First-principles data

| crystal | symmetry | system | method | remark | A_iso(⁷⁵As) [MHz] | axial hyperfine interaction parameter b for ⁷⁵As (where A∥ = a + 2b) [MHz] |
|---|---|---|---|---|---|---|
| zinc-blende GaAs | F-43m | O on As's site next to S on As's site, charge +1, spin 1/2, about Cs symmetry, nucleus: As with 4 Ga at 2.45 to 2.47 Å, 10.12 Å from the atom with the most spin | DD-PBE0 on HSE06 geometries | this charge is never the stable one; the isotropic part lacks core polarization | 7.54 | 1.80 |